First-principles data

Compound; Method; Remark; Result
F-43m CdSe(110) on I-42d CuInS2(110); r2SCAN+rVV10 with HSE06 band edges; -; "band offset VBM(CdSe) − VBM(CuInS2) -0.495 eV; band offset CBM(CdSe) − CBM(CuInS2) -0.293 eV"
tetragonal PbBrF(001)/tetragonal AgInTe2(001) junction; r2SCAN+rVV10 with HSE06 band edges; -; "band offset VBM(PbBrF) − VBM(AgInTe2) -1.86 eV; band offset CBM(PbBrF) − CBM(AgInTe2) 0.609 eV"
tetragonal MgF2(100)/cubic ScN(100) junction; r2SCAN+rVV10 with HSE06 band edges; -; "band offset VBM(MgF2) − VBM(ScN) -6.27 eV; band offset CBM(MgF2) − CBM(ScN) 2.43 eV"
cubic ZnSe2(110)/hexagonal MoTe2(0001) junction; r2SCAN+rVV10 with HSE06 band edges; -; "band offset VBM(ZnSe2) − VBM(MoTe2) 0.00813 eV; band offset CBM(ZnSe2) − CBM(MoTe2) 0.452 eV"
rhombohedral CrCl3(0001)/cubic MgO(100) junction; r2SCAN+rVV10 with HSE06 band edges; -; "band offset VBM(CrCl3) − VBM(MgO) -2.02 eV; band offset CBM(CrCl3) − CBM(MgO) -4.80 eV"
orthorhombic CsS(011)/hexagonal WSe2(0001) junction; r2SCAN+rVV10 with HSE06 band edges; -; "band offset VBM(CsS) − VBM(WSe2) 0.859 eV; band offset CBM(CsS) − CBM(WSe2) 2.15 eV"
orthorhombic HfGeTe4(010)/cubic Si(110) junction; r2SCAN+rVV10 with HSE06 band edges; -; "band offset VBM(HfGeTe4) − VBM(Si) 0.168 eV; band offset CBM(HfGeTe4) − CBM(Si) -0.296 eV"
R-3m KTbS2(0001) on P-3m1 MgCl2(0001), fit 2; r2SCAN+rVV10 with HSE06 band edges; 4f levels left out; "band offset VBM(KTbS2) − VBM(MgCl2) 5.96 eV; band offset CBM(KTbS2) − CBM(MgCl2) 2.10 eV"
orthorhombic ScAlN2(010) [wurtzite (10-10)]/cubic Si(100) junction, lattice match 4; r2SCAN+rVV10 with HSE06 band edges; -; "band offset VBM(ScAlN2) − VBM(Si) -2.44 eV; band offset CBM(ScAlN2) − CBM(Si) 0.657 eV"
Pnma GeS(100) on P-421m BaSe3(100); r2SCAN+rVV10 with HSE06 band edges; -; "band offset VBM(GeS) − VBM(BaSe3) 1.10 eV; band offset CBM(GeS) − CBM(BaSe3) 0.931 eV"
tetragonal ThCl4(100)/hexagonal CaP(10-10) junction; r2SCAN+rVV10 with HSE06 band edges; -; "band offset VBM(ThCl4) − VBM(CaP) -4.23 eV; band offset CBM(ThCl4) − CBM(CaP) -0.174 eV"
trigonal Pr2O3(0001)/tetragonal Ca4Bi2O(001) junction; r2SCAN+rVV10 with HSE06 band edges; 4f levels left out; "band offset VBM(Pr2O3) − VBM(Ca4Bi2O) -3.26 eV; band offset CBM(Pr2O3) − CBM(Ca4Bi2O) 1.01 eV"